Q: What does HSE give for Al3Pd2U (space group P6/mmm, No. 191) (remark: not the ground state)?
A: The net spin moment is 0.4 Bohr magnetons per atom.

Task: estimate the LDA result for Bi2O2Se (space group I4/mmm, No. 139) (+2.25% shear strain between [001] and [100]).
Answer: strain energy Es 0.640 meV per atom and stress in shear 0.515 GPa

Task: estimate the optB88-vdW result for Ga2Ni2Sr (space group P4/nmm, No. 129).
Answer: average DOS within approximately ±0.2 eV of the Fermi level 0.685 states/eV per atom

Task: estimate the GGA-PBEsol result for MoMg2O5 (space group Cmcm, No. 63) (at 15 GPa) (remark: doubtful).
Answer: extinction coefficient κ (λ = 193 nm) 0.536

Task: estimate the GGA-PBEsol result for Zn2TlRbSb2 (space group P-3m1, No. 164).
Answer: cell volume per atom 30 Å3/atom

Q: What does GFN1-xTB (tight binding) give for wurtzite GeC (-2.25% biaxial strain in the (0001) plane)?
A: The cell volume per atom is 12 Å3/atom.

Task: estimate the r2SCAN+D3(BJ) result for Ti6P3Se4S2 (space group C2/m).
Answer: average DOS within approximately ±0.4 eV of the Fermi level 0.380 states/eV per atom

Q: What does optB88-vdW give for C4H12F4O2S2Pb2 (space group P-1, No. 2) (at 4.5 GPa)?
A: The computed minimum direct energy gap is 3.907 eV.

Q: What does HSE give for LaGaAsBi (space group C2221) (at 2 GPa)?
A: The computed Eg is 0.0 eV.

Q: What does GGA-PBEsol give for AlCu2Ti (space group P4/mmm, No. 123) (P4/mmm order with 33% unlike pairs)?
A: The average DOS within approximately ±0.4 eV of the Fermi level is 0.673 states/eV per atom, the spin polarisation near the Fermi level is 3.47 %, the max. atomic spin moment ms is 0.492 Bohr magnetons and the energy relative to the ordered Fm-3m structure is 121.5 meV per atom.

Q: What does HSE give for Co3RbO6 (space group C2/m, No. 12) (+1% biaxial strain in the (010) plane)?
A: The net spin moment is 0.2 Bohr magnetons per atom.

Q: What does r²SCAN give for Sr5CaCd4 (space group P4/mmm)?
A: The ρ is 4.260 g/cc, the mean NN distance is 3.533 Å, the cell parameter a is 4.036 Å, the c-axis length is 22.21 Å and the mean bond length between the Cd site and its 8 nearest neighbours is 3.494 Å.